Simulation summary

According to DFT-PBEsol, CoTiY2O6 (Fm-3m, #225) has an E_form of -2.7 eV per atom. At the DFT-r2SCAN level, ordered Sn0.5Ge0.5C (Cm, #8) shows an orientationally averaged effective hole mass (harmonic average) of 0.368 m_e. According to rev-vdW-DF2, Ti3WTe8 (Imm2, #44) (at the lattice parameters of WMo3Te8) has a calculated band-gap energy of 0.0 eV. According to DFT-PBE, WMoS3Se (Cm) (remark: doubtful) has an average electron effective mass of 0.59 m_e.